Crystal  Case  Method  Remark  Bader charge of the attacked Mg [e]  Bader charge of the leaving O [e]
amorphous MgAl2O4  reaction Mg-O + HF → Mg-F + H-O of one molecule with one Mg-O bond, at one 2.09 Å bond picked as typical, with the attacked Mg bonded to 4 O, and the leaving O to 2 Al and 2 Mg at angles of 84°, 102° and 129° to the bond, before the molecule comes  r2SCAN+rVV10  a learned potential made the glass  1.69  -1.66